DFT results

1. tetragonal yttrium niobate, under uniaxial strain of +1.5% in the [001] direction, other dimensions fixed: r2SCAN+D3(BJ) lowest ω_opt(Γ) (< 0 if imaginary) 106.3 cm⁻¹, average high-frequency dielectric constant 4.403, zero-frequency electronic refractive index (directional average) 2.098, double refraction (n_e − n_o) -0.061
2. CdInAsS in R3m, ε_[0001] = +0.75%, uniaxial: DFT-HSE06 length of lattice vector a 4.245 angstrom, c 20.91 angstrom, volumetric mass density 5.104 g/cm^3, ⟨d_NN⟩ 2.576 angstrom, shortest As–neighbor distance in the first coordination shell 2.603 angstrom, maximum distance from As to its first-shell neighbors 2.639 angstrom
3. CoPd5 in P-62m: MEAM (force field) elastic constant C44 62.22 GPa, Poisson's ratio (Hill) 0.354, isotropic aggregate V_P 5.351 km/s, S-wave velocity of the polycrystalline material 2.545 km/s, Debye temperature (elastic) 354.0 K
4. Na2TiO3 in Imm2: DFT-PBEsol calculated lowest direct bandgap 3.539 eV
5. HfW3Se7Te in P3m1: r2SCAN+D3(BJ) density of states within about 0.4 eV of the Fermi energy 0.133 states/eV per atom
6. ZrAuCl6 in P-1, -3% biaxial strain parallel to (010), zero out-of-plane strain: optB88-vdW density of states within about 0.2 eV of the Fermi energy 0.561 states/eV per atom, strain energy 12.93 meV/atom, average in-plane stress (tensile positive) -3.037 GPa
7. VPt in P4/mmm, +2% uniaxial strain along [001], other dimensions held: optB88-vdW lowest ω_opt(Γ) (< 0 if imaginary) 150.5 cm⁻¹
8. Ca2IrB in R3m: DFT (LDA) (remark: doubtful) avg. Fermi velocity v_F 3.702 10⁵ m/s
9. PbP2Te4 in R-3m: sX-LDA calculated lowest direct bandgap 0.700 eV
10. Fe2CoPtNi2 in P4mm: DFT-r2SCAN length of lattice vector a 2.594 angstrom, c 10.70 angstrom, volumetric mass density 11.15 g/cm^3, ⟨d_NN⟩ 2.529 angstrom, shortest Fe–neighbor distance in the first coordination shell 2.501 angstrom, maximum distance from Fe to its first-shell neighbors 2.594 angstrom
11. NaTaOCl4 in C2, -2.4% biaxial strain parallel to (100), zero out-of-plane strain: rVV10 ⟨d_NN⟩ 2.345 angstrom, shortest O–neighbor distance in the first coordination shell 1.894 angstrom, maximum distance from O to its first-shell neighbors 1.894 angstrom
12. K2Sn2Se5O in P1: DFT-PBEsol (remark: doubtful: it relaxed to a cell whose proportions differ from the given one's by over 8%) Hill shear modulus 6.75 GPa, Young's modulus E in the Hill approximation 17.51 GPa, Poisson's ratio (Hill) 0.296, isotropic aggregate V_P 2.400 km/s, S-wave velocity of the polycrystalline material 1.291 km/s
13. In4NP2As in P3m1: TM calculated band-gap energy 0.00 eV
14. ordered Mg0.4Zn0.6S0.8Te0.2 in R3m, -0.75% (0001) biaxial strain: SevenNet-0 (machine-learned potential) V/N 22.9 Å3/atom
15. chalcopyrite AgTlSe2, -2.25% (100) biaxial strain: DFT-PBEsol calculated band-gap energy 0.00 eV [measured: unstrained AgTlSe2 (phase not stated): band gap 0.7 eV]
16. MgCuAl in P-62m: DFT-r2SCAN basal-plane ρ_e-ph at room temperature 11.22 uOhm cm, c-axis ρ_e-ph at room temperature 7.226 uOhm cm, λ_ep 0.353, electron mean free path (EMFP) at room temperature 12.92 nm
17. CdNbPt2 in P4/mmm: optB88-vdW lowest ω_opt(Γ) (< 0 if imaginary) 83.71 cm⁻¹
18. RbLi2SbBr6 in R-3: DFT-HSE06 length of lattice vector a 6.962 angstrom, c 24.97 angstrom, volumetric mass density 3.329 g/cm^3, ⟨d_NN⟩ 2.809 angstrom, shortest Li–neighbor distance in the first coordination shell 2.723 angstrom, maximum distance from Li to its first-shell neighbors 2.830 angstrom
19. ZrSnNi4 in F-43m, P = 2.5 GPa: LDA (VWN) density of states within about 0.2 eV of the Fermi energy 0.970 states/eV per atom
20. HfMnRu2 in P4/mmm: optB88-vdW+SOC density of states within about 0.2 eV of the Fermi energy 0.545 states/eV per atom, max. atomic spin moment m_s 3.228 Bohr magnetons, max. abs. orbital moment on a single atom 0.040 Bohr magnetons
21. VIr2Rh in P4/mmm: optB88-vdW bulk modulus B 300 GPa
22. Nb4B2SnTe in P-6m2: DFT-HSE06 lowest ω_opt(Γ) (< 0 if imaginary) 90.06 cm⁻¹
23. InPS3Se in P1, ε_[001] = +1.5%, uniaxial: HISS calculated lowest direct bandgap 3.759 eV
24. Cd2Sn2ZnSe5 in R3m: mBEEF electron effective mass m* 0.63 m0
25. ordered W1.5Mo0.5Co in Fmm2: PET-OMat-S (machine-learned potential) bulk modulus B 265 GPa
26. MnAu in P4/mmm: DFT-HSE06 calculated band-gap energy 0.00 eV [measured: MnAu (phase not stated): band gap 0 eV (metallic, no gap)]
27. K6OTe2 in Fm-3m: MACE-MPA-0 (machine-learned potential) V/N 36.3 Å3/atom
28. ordered Sc0.5In0.25Al0.25N in R-3m: PET-OMat-S+D3(BJ) (machine-learned potential) Hill shear modulus 120.7 GPa, Young's modulus E in the Hill approximation 302.1 GPa, elastic constant C11 385.3 GPa, elastic constant C12 125.5 GPa, elastic constant C13 95.92 GPa, elastic constant C33 417.3 GPa
29. Ta2NbWO6 in R3: DFT-PBEsol density of states within about 0.4 eV of the Fermi energy 0.573 states/eV per atom, elastic constant C11 299.5 GPa, elastic constant C12 256.4 GPa, elastic constant C13 206.0 GPa, elastic constant C33 500.4 GPa, elastic constant C44 113.4 GPa
30. ordered Al1.5Ga2.5CO4 in P1: DFT-r2SCAN maximum phonon frequency at Γ (simulation cell) 879.8 cm⁻¹, enthalpy of mixing ΔH_mix from the Cmc21 end members Al4CO4 and Ga4CO4 -3.067 meV/atom
31. Cu10CoNi in I4/mmm: DFT-PBEsol lowest ω_opt(Γ) (< 0 if imaginary) 94.84 cm⁻¹
32. sodium bismuth fluoride in P4/mmm: DFT-HSE06 V/N 14.4 Å3/atom